Simulation summary

Q: What does r2SCAN-D4//ωB97X-D3(BJ) give for gaseous TaCl2(OMe) (name: dichloro(methoxo)tantalum)?
A: The ΔE_elec(triplet − singlet) is 0.08 eV.

Q: What does r2SCAN-D4//ωB97X-D3(BJ) give for gaseous TaCl3(OEt)⁻ (singlet, anion of: trichloro(ethoxo)tantalum)?
A: The ΔE_elec(triplet − singlet) is 0.18 eV.

Task: estimate the r2SCAN-D4//ωB97X-D3(BJ) result for gaseous LaMe2⁻ (singlet, anion of: dimethyllanthanum).
Answer: ΔE_elec(triplet − singlet) 0.09 eV

Task: estimate the PBE0-D3(BJ)//ωB97X-D3(BJ) result for gaseous P(NMe2) (name: (dimethylamido)phosphorus).
Answer: ΔE_elec(triplet − singlet) 0.05 eV

Task: estimate the ωB97M-V//ωB97X-D3(BJ) result for gaseous IrOBr (name: bromooxoiridium).
Answer: ΔE_elec(triplet − singlet) 0.19 eV

Q: What does r2SCAN-D4//ωB97X-D3(BJ) give for gaseous AsClBr⁻ (singlet, anion of: bromochloroarsenic) (remark: a ground state's spin is unsure)?
A: The ΔE_elec(triplet − singlet) is -0.08 eV.

Q: What does PBE0-D3(BJ)//ωB97X-D3(BJ) give for gaseous Hf(OMe)⁺ (singlet, cation of: methoxohafnium)?
A: The ΔE_elec(triplet − singlet) is 0.32 eV.

Task: estimate the PBE0-D3(BJ)//ωB97X-D3(BJ) result for gaseous HfCl2(NH3) (name: amminedichlorohafnium).
Answer: ΔE_elec(triplet − singlet) 0.17 eV